Computed values

Sb in place of Si at the interface of PtSi(001) on Si(001), 0.84×10¹⁴ per cm² / r²SCAN (remark: the Fermi level reaches a band edge; an idealized interface; this method failed its lab check) / shift of the electron barrier (doped less clean): -0.16 eV
Fd-3m PrMg2(110) on Cmc21 K2Se3(100) / r²SCAN+rVV10 (remark: this method failed a lab check: work of separation) / work of separation: 2.50 J/m²
double-layer WAg2S4 / r²SCAN+rVV10 / normal stiffness: 44.4 GPa/nm / shear stiffness: 13.0 GPa/nm / gap between the layers' outermost nuclei: 2.541 Å
Ni2In on AlGaN2(0001) / r²SCAN with HSE06 band edges (remark: this method failed its lab check) / electron barrier: 1.07 eV / hole barrier: 3.11 eV
hexagonal Zr(0001)/orthorhombic LaCrO3(110) interface / r²SCAN+rVV10 / shortest distance across: 2.08 Å / interface dipole: 1.42 eV
cubic HfO2(110)/hexagonal CrSi2(10-10) interface / r²SCAN+rVV10 / shortest distance across: 1.74 Å
Zn(0001) on YF3(010) (β-YF3 structure) / r²SCAN+rVV10 with HSE06 band edges / electron barrier: 3.50 eV
tetragonal YSi2(001)/rhombohedral NaErS2(10-14) interface / r²SCAN+rVV10 / shortest distance across: 2.73 Å / interface dipole: 1.02 eV
Ge_Al or Ge_In at the In0.5Al0.5As/InP(001) interface, at a coverage of 1.43 × 10¹⁴ atoms cm⁻² / HSE06 / segregation energy (from the interior of InP): -0.13 eV / segregation energy (from the interior of In0.5Al0.5As): 0.00 eV / partition energy (inside In0.5Al0.5As less inside InP): -0.13 eV
Os(0001) in contact with tetragonal zirconia-structured ZrO2(101) / r²SCAN+rVV10 / spacing: 2.07 Å
P-3m1 Hf2N2S(0001) on R-3m MgAl2Se4(0001) / r²SCAN+rVV10 with HSE06 band edges / valence offset (film less substrate): -0.64 eV / conduction offset (film less substrate): -0.85 eV
cubic BaSnO3(110)/hexagonal In2Se3(10-10) interface / r²SCAN+rVV10 / work of separation: 0.71 J/m² / shortest distance across: 1.85 Å / interface dipole: -0.50 eV
CuZn(110) in contact with β-silicon nitride-structured Si3N4(10−10) / r²SCAN+rVV10 with HSE06 band edges / electron barrier: 3.59 eV
a-Si0.8Sm0.2O1.9 deposited on 4H-SiC / r²SCAN (remark: a learned potential made the glass) / insulator density: 3.104 g/cm³ / insulator's optical permittivity: 2.392
VZn3 on α-Ga2O3(11-20) / r²SCAN with HSE06 band edges (remark: this method failed its lab check) / electron barrier: 0.74 eV / hole barrier: 3.89 eV
Ge/GaAs1−xPx (x = 0.0625) heterojunction on a (110) GaAs substrate / HSE06 + spin-orbit coupling (remark: this method failed a lab check: barrier for electrons) / electron barrier from the first layer into the second: 0.035 eV